Computed values

We ran r2SCAN on chromium replacing silicon in alpha-Si3N4 (6c site, 4-fold coordinated by nitrogen, average site–N distance 1.74 Å) and found that its μ_Cr in the PAW sphere at defect charge state q = -1 is 2.52 Bohr magnetons.